Computed values

Formula & Symmetry & System & Functional & Remark & Result \\
\hline
aqueous-phase oxidation of the germanium–hydrogen bond of Ge(GeH$_3$)$_3$-H, a cluster representing germanium, by peroxyacetic acid & - & microsolvated by 3 additional waters, 1 mol/L etchant, concerted oxidation & ωB97M-V/C-PCM//B3LYP-D4 & this method missed its lab check; the change with temperature is unreliable; B3LYP-D4 and ωB97M-V disagree, so the saddle may be misplaced; probably too high, as this functional overestimates saddles with a long O-O bond; ωB97M-V's barriers for Ge and SiGe are far above those from measured etch rates & log10 of the Eyring rate per bond in s⁻¹ (80 °C, 1 mol/L of etchant) -8.8 \\
Co & P63/mmc & free-standing 0.99 nm thick (0001) film, 5 atomic layers, 300 K, current along [1-100] & RPBE on rescaled PBEsol geometries & not checked against measurements; a lower magnetic state may have been missed & ballistic conductance per width (Fermi level shifted by -0.2 eV) 14.4 G₀/nm; ballistic conductance per width (Fermi level shifted by -0.1 eV) 15.4 G₀/nm; ballistic conductance per width (Fermi level shifted by +0.1 eV) 14.7 G₀/nm; ballistic conductance per width (Fermi level shifted by +0.2 eV) 14.9 G₀/nm \\
AlIr & Pm$\bar{3}$m, No. 221 & 1/2[11$\bar{1}$](112) slip & PBEsol on r2SCAN geometries & not checked against measurements; the energy rises all the way to the end & unstable stacking fault energy (relaxed only along the normal) 1580 mJ/m² \\
Ru(0001) surface alloy with 25 at.% Co in the outermost layer & - & - & RPBE & the added element's arrangement is assumed & work function 4.7 eV \\
bare Cu(111) surface versus a methylated amorphous SiO$_2$ surface used to model SiOCH, with 2.8 Si-CH$_3$ and 1.4 OH per nm² & - & initial uptake of bis(ethylcyclopentadienyl)ruthenium after the inhibitor trichloro(propyl)silane (100 Pa; a layer with a one-molecule gap in each cell wherever it stays), under 10 Pa of precursor & transition-state theory on r2SCAN+rVV10 (no better than guessing on published processes) & this method missed its lab check on sticking probabilities; first steps on ideal surfaces, not a film's selectivity; one patch of a glass that a learned potential made; the slab may have a lower form; this approach missed its lab check on selectivity; uptake on Cu(111) may be too high; uptake on SiOCH may be too high & log10 of the uptake rate on Cu(111) over that on SiOCH (250 °C) 15.0 \\
gas-phase reaction Mo(cyclo[CH2CHCHCHCHCHCH])(CO)2 + Si(NH2)4 → MoH(cyclo[CH2CHCHCHCHCHCH])(NHSi(NH2)3)(CO)2 & - & second reactant: a molecular model of an amino group; surface modeled: silicon nitride & r2SCAN-D4//ωB97X-D3(BJ) & not checked against measurements & activation enthalpy at 298 K (from separated reactants, singlet path) 4.3 kJ/mol \\
indium and tantalum co-doped ZrO$_2$, monoclinic P21/c polymorph, 12.5% and 12.5% of cation sites respectively & - & fully relaxed Zr$_{24}$In$_4$Ta$_4$O$_{64}$ supercell, one special quasi-random structure & r2SCAN & not checked against measurements & shortest edge of the pseudocubic cell 5.139 Å; middle edge of the pseudocubic cell 5.203 Å; longest edge of the pseudocubic cell 5.327 Å \\
an isolated pair of neutral Mg and Ge atoms & - & lowest electronic state found, spin-unrestricted & scalar-relativistic r2SCAN & - & net number of unpaired spins (0.5 Å apart) 0.00; net number of unpaired spins (0.6 Å apart) 2; net number of unpaired spins (0.7 Å apart) 0.00; net number of unpaired spins (0.8 Å apart) 0.00; net number of unpaired spins (0.9 Å apart) 2; net number of unpaired spins (1 Å apart) 2 \\
4H-SiC & P63mc & vacancy on Si's site, 4H polytype, hexagonal (h) Si site, charge +2 & r2SCAN & a lower structure may have been missed; this charge state may not be the stable one & distance from the vacant site to C (the 4 nearest C) 2.11 Å \\
SiO on the Si-terminated (10$\bar{1}$2) surface of TaSi$_2$ & - & - & detailed balance with unit sticking on r2SCAN+rVV10//rev-vdW-DF2 & the same calculation in rev-vdW-DF2 missed its lab check on binding energies & log10 of the desorption rate constant in s⁻¹ (200 °C) -14.6; log10 of the desorption rate constant in s⁻¹ (300 °C) -9.2; log10 of the desorption rate constant in s⁻¹ (400 °C) -5.4 \\
gas-phase ligand-exchange reaction Si(OCH$_3$)$_4$ + SiH$_2$Cl$_2$ → SiCl(OCH$_3$)$_3$ + SiH$_2$ClOCH$_3$ & - & - & PW6B95-D3(BJ)//ωB97X-D3(BJ) & not checked against measurements; part of the path wasn't followed, so the barrier may be higher & activation enthalpy at 298 K (from separated reactants, singlet path) 77.6 kJ/mol \\
SiMe3Cl adsorbed on bare rutile SnO2(110) & - & coverage 0.78 per nm², reacted: split into SiC3H9 (on O) and Cl (on Sn), 1 Si-Cl bond opened & rev-vdW-DF2//r2SCAN+rVV10 & not checked against measurements; depends on the slab's thickness; other products may be lower & reactive adsorption energy from the gas (negative if exothermic) -2.27 eV \\
reaction Rh(acac)3* → Rh(acac)2* + acac* on Al/Rh-terminated RhAl(110) & - & acac: acetylacetonate & harmonic transition-state theory on rev-vdW-DF2 & this method missed its lab check on barriers; DFT didn't follow the whole path & log10 of the forward rate constant in s⁻¹ (200 °C) 6.5; log10 of the forward rate constant in s⁻¹ (300 °C) 7.7; log10 of the forward rate constant in s⁻¹ (400 °C) 8.4; log10 of the backward rate constant in s⁻¹ (300 °C, per site at unit coverages) -12.6; log10 of the reaction probability per collision from the gas (300 °C) -3.9 \\
pair of neutral Mg and Pd atoms in vacuum & - & screened-to-unscreened ratio of the internuclear potential, for the lowest state found & scalar-relativistic r2SCAN & not checked against measurements & screening function (1.1 Å apart) 0.00808; screening function (1.2 Å apart) 0.00547; screening function (1.3 Å apart) 0.00364; screening function (1.4 Å apart) 0.00237; screening function (1.5 Å apart) 0.00148; screening function (1.6 Å apart) 0.000850 \\
SnF4(001) & - & reaction Sn* + 4 F* + 2 HCl(g) → Sn vacancy + SnF2Cl2(g) + 2 HF(g) at a top Sn atom (originally bonded to 6 F), 1.65 nm² cell & RPBE//r2SCAN+rVV10 & r2SCAN+rVV10 missed its lab check on which materials etch & overall reaction energy per atom removed 0.73 eV \\
adsorbate-free TiN(100) & - & etch step *NH2 + *NH → *N + NH3(g) (NH3 forming from NH2 and a neighbouring NH; once the site has reacted with 3 HCl), in-plane supercell area: 1.16 nm2 & rev-vdW-DF2//r2SCAN+rVV10 & not checked against measurements; the initial surface has a lower form; the initial surface may have a lower form & reaction energy (to the separated products) -0.40 eV \\
gaseous BCl2(NEtMe) & - & name: dichloro(ethylmethylamino)borane & binary-encounter-Bethe (BEB) theory on Hartree-Fock orbitals with an ωB97M-V threshold & not checked against measurements & total electron-impact ionization cross section at 10 eV 0.0734 Å²; total electron-impact ionization cross section at 12 eV 0.359 Å²; total electron-impact ionization cross section at 15 eV 1.70 Å²; total electron-impact ionization cross section at 20 eV 5.51 Å²; total electron-impact ionization cross section at 30 eV 11.3 Å²; total electron-impact ionization cross section at 50 eV 16.3 Å² \\
H$_2$S at the mono-H-terminated Si(111) surface, one H per topmost Si & - & undissociated, 0.87 molecules/nm² & ωB97M-V//r2SCAN+rVV10 & not checked against measurements & adsorption energy (negative if bound) -0.14 eV \\
pristine Mo(110) & - & C atom (in C3H7Si; bonded to 2 H, C and Si) of reacted Si(nPr)Cl3 (split into C3H7Si (on Mo) and 3 × Cl (on Mo)), at a coverage of 0.89/nm² & r2SCAN on r2SCAN+rVV10 geometries & other products may be lower & Bader charge of C (ground state) -0.72 e; Bader charge of C (with the core hole, counting its charge) -1.34 e; adsorbate's gain of Bader electrons with the core hole (which overstates the charge transfer) 0.85 \\
amorphous HfO2 with 6.7 OH per nm², carrying the product of O-H* + MoO2Cl2 → O-MoO2Cl* + HCl & - & reaction MoO2Cl* + H2 → MoHO2* + HCl, 1.19 nm² cell & ωB97M-V//r2SCAN+rVV10 & not checked against measurements; one patch of a glass that a learned potential made; the gaseous product is hardly bound there & reaction energy (from the separated reactants to the adsorbed products) 1.29 eV \\
(100) surface of Si$_{0.5}$Ge$_{0.5}$ in the 2×1 reconstruction with one H at each end of every dimer & - & etch step (*Si)Ge(OH)3 + H2O(g) → *SiH + Ge(OH)4(g) (H2O breaking the last Ge-Si back bond; once the site has reacted with 2 H2O), reaction site: Ge, initial bonds to O: 1.78, 1.79 and 1.80 Å, to Si: 2.39 Å, bond broken: 2.39 Å, cell area: 1.22 nm² & r2SCAN+rVV10 & one random arrangement of the alloy; the saddle covers only part of the step; so low a frequency is only rough & lower bound on the transition state's imaginary frequency 59 cm-1 \\
amorphous form of InGaZnO$_4$ & - & O atom (bonded to 1 In, 1 Ga and 2 Zn; 3.48 Å from the defect) at an O vacancy holding one H (charge +1; as H on metal; the missing O was bonded to 1 In and 3 Zn; nearest metals Zn at 1.9 Å, Zn at 2.0 Å, In at 2.0 Å, Zn at 2.8 Å and Zn at 3.3 Å) & r2SCAN & such values missed their lab check; a learned potential made the glass; includes a lasting rearrangement of the glass & quadrupole coupling C_Q of ¹⁷O -2.92 MHz; field-gradient asymmetry η 0.59 \\
aqueous Si-O scission with H$_2$F$_3$⁻ as the etching species (SiF$_3$-OSiH$_3$ cluster for SiO$_2$) & - & 3 additional explicit waters, etchant concentration 1 mol/L, associative mechanism, alternative to the lowest-energy path located & ωB97M-V/SMD//B3LYP-D4 & this method missed its lab check & Gibbs energy barrier at 25 °C (largest rise from the reactants or any minimum reached first) 25.0 kJ/mol \\
amorphous InGaZnO_x (In/Ga/Zn molar ratio 1/2/1) & - & O atom (bonded to 1 In, 2 Ga and 1 Zn at 1.91 to 2.28 Å), sample 1, generated by quenching, no defect introduced & LAK on r2SCAN geometries & such values missed their lab check; a learned potential made the glass & quadrupole coupling C_Q of ¹⁷O 2.07 MHz \\
non-crystalline Si$_3$N$_4$ with 4.3 surface NH$_2$ and 4.3 surface NH per square nanometer & - & trimethoxy(propyl)silane adsorbed, surface cell area 1.16 nm², p = 10 Pa & transition-state theory on rev-vdW-DF2//r2SCAN+rVV10 & not checked against measurements; one patch of a glass that a learned potential made; the slab has a lower form & log10 of the equilibrium fractional coverage by the intact molecule, ignoring reactions (250 °C) -8.6 \\
gaseous PtO(OH) & - & name: hydroxooxoplatinum & ωB97M-V//ωB97X-D3(BJ) & not checked against measurements; unsure, as CCSD(T) disagrees; the double hybrid and the other functionals disagree & adiabatic ionization energy 9.95 eV \\
single O atom inserted into amorphous Ta$_4$N$_5$ & - & in one cell, at the highest saddle of the easiest endless path, with nearby atoms Ta 1.96, Ta 2.05, Ta 2.11, N 2.15 Å away, without zero-point energy & r2SCAN & not checked against measurements; a most stable site has a host atom moved to another place, and a lower one may have been missed; for H in metallic glasses such barriers are mostly above the measured ones; a learned potential made the glass & activation energy of diffusion 3.25 eV \\
dissociation of adsorbed cyclo[CH(SiI$_2$)CHCHCHCH] into cyclo[CH(SiI)CHCHCHCH]* and I* on Co/Si-terminated CoSi(100) & - & - & RPBE//rev-vdW-DF2 & not checked against measurements; a bond is so stretched that an adsorbate may be little more than its pieces & reaction energy (each species adsorbed separately) -0.17 eV \\
clean (010) face of orthorhombic NiSi (Pnma, shortest axis b) & - & Si atom (in ClH2Si; bonded to 2 H and Cl, and to Si of the surface) of reacted SiH2Cl2 (split into ClH2Si (on Ni and Si) and Cl (on Si)), at a coverage of 0.89/nm² & r2SCAN ΔSCF on r2SCAN+rVV10 geometries & not checked against measurements; the thin slab distorts; the surface is metastable, as it has a lower form; other products may be lower & core-level Si 2p3/2 binding-energy shift (relative to Si bonded to 2 H and 2 Cl in gaseous SiH2Cl2, after adding the adsorbate-free surface's work function) -3.43 eV; initial-state part of the Si 2p3/2 shift (relative to Si bonded to 2 H and 2 Cl in gaseous SiH2Cl2, after adding the adsorbate-free surface's work function) -0.73 eV; final-state (screening) part of the Si 2p3/2 shift (relative to Si bonded to 2 H and 2 Cl in gaseous SiH2Cl2, after adding the adsorbate-free surface's work function) -2.70 eV \\
Si(001)–SiO$_2$ interface subjected to a biaxial compression of 1.5% & - & Si atom (bonded to 4 O at 1.61 to 1.62 Å; 5.9 Å into the amorphous SiO2 from the interface) in a stack & r2SCAN ΔSCF on HSE06 geometries & atoms' shifts narrowly missed their lab check; one small model of the interface; the frozen core made Si's shifts 12% too large in test molecules; includes this model's interface dipole & core-level Si 2p binding-energy shift (relative to the mean line inside the Si) 4.26 eV \\
hydroxylated ($\bar{1}$11) surface of monoclinic ZrO$_2$, with 4.5 bridging OH groups per nm² & - & reaction O-H* + HfCpCl3 → O-HfCl3* + CpH (HfCpCl3 = trichloro(cyclopentadienyl)hafnium), 1.33 nm² periodic slab model & ωB97M-V//r2SCAN+rVV10 & not checked against measurements & reaction energy (from the separated reactants to the adsorbed products) -2.36 eV; reaction energy (from the separated reactants to the separated products) -1.80 eV; desorption energy of the gaseous product 0.55 eV \\
amorphous InGaZnO_x (In/Ga/Zn molar ratio 4/2/3) & - & O atom (bonded to 3 In and 1 Zn; 2.87 Å from the defect) at an O vacancy holding two H (charge +2; as one H on metal and a hydroxyl; the missing O was bonded to 2 In and 2 Ga; nearest metals Ga at 1.8 Å, Ga at 2.2 Å, In at 2.4 Å, In at 2.5 Å and Zn at 3.5 Å) & r2SCAN & such values missed their lab check; a learned potential made the glass & quadrupole coupling C_Q of ¹⁷O -2.14 MHz; field-gradient asymmetry η 0.51 \\